Computed values

[DFT (r2SCAN)] W₅V₆Ge (space group Immm): small-sphere absorption in water over the 400–700 nm range = 10 μm²/μm³, small-sphere absorption in water over the 700–1350 nm range = 3.6 μm²/μm³
[DFT (r2SCAN)] Al₁₆Co₃Hf₄ (space group P4/mmm): average Bader volume per Hf atom = 16.3 Å3, average Bader volume per Co atom = 28.2 Å3, average Bader volume per Al atom = 13.4 Å3
[DFT (r2SCAN)] Hf3ZrBN3 (space group Pm-3m): bulk modulus B0 = 246 GPa
[DFT (r2SCAN)] KBS₃ (space group P2₁/c): ΔE(VB1–VB2) = 0.12 eV
[DFT (r2SCAN)] Pd₂YLa (space group Amm2): average Bader volume per La atom = 22.5 Å3, average Bader volume per Y atom = 17.0 Å3, average Bader volume per Pd atom = 28.1 Å3
[hybrid DFT (HSE06)] Cd2Zn2TeSe3 (space group C2): calculated minimum vertical gap between the valence and conduction bands = 1.78 eV, calculated fundamental gap including spin–orbit effects = 1.61 eV, calculated minimum vertical band gap in the presence of SOC = 1.61 eV
[DFT (r2SCAN)] Ru₅Ta₂B₂P (space group P4/mbm): small-sphere absorption in water over the 400–700 nm range = 7.3 μm²/μm³, small-sphere absorption in water over the 700–1350 nm range = 2.6 μm²/μm³
[r2SCAN+U] KLiMnO2 (space group C2/m): me* = 0.51 mₑ
[DFT (r2SCAN)] La2FeRu2 (space group Immm), 99Ru Mössbauer spectrum: δIS (Ru, rel. to Ru metal) = 0.11 mm/s, signed quadrupole coupling constant (QCC) of Ru = -0.93 mm/s, electric field gradient Vzz at Ru = -12.0 ×10²¹ V/m², EFG asymmetry parameter η at the Ru site = 0.46
[r2SCAN+rVV10] UCdSr₂S₅ (space group Cmc2₁): net magnetic moment μ = 0.22 μB per atom
[DFT (r2SCAN)] CuRbF₃ (space group P4/mbm): distance to the convex hull = 0.0 meV atom⁻¹, energy of cohesion = 3.84 eV atom⁻¹, D_calc = 4.82 g/cm³
[DFT (r2SCAN)] Zn₃Ni₂Hf₂ (space group C2/m): shortest Ni–Zn bond length = 2.45 Å, shortest Hf–Ni bond length = 2.60 Å
[hybrid DFT (HSE06)] ThPr₂S₅ (space group Pnma) (remark: 4f levels left out): calculated minimum vertical gap between the valence and conduction bands = 2.22 eV, calculated fundamental gap including spin–orbit effects = 2.15 eV, calculated minimum vertical band gap in the presence of SOC = 2.15 eV
[DFT (r2SCAN)] Sc4MgZnGa2 (space group R-3m): shortest Sc–Zn bond length = 2.79 Å, shortest Sc–Ga bond length = 2.84 Å, shortest Sc–Mg bond length = 2.98 Å
[r2SCAN+rVV10] MgPbAgCl₅ (space group C2/c): calculated minimum vertical band gap in the presence of SOC = 2.15 eV
[DFT (r2SCAN)] Cu₂Li₃F₇ (space group Cmc2₁): net magnetic moment μ = 0.00 μB per atom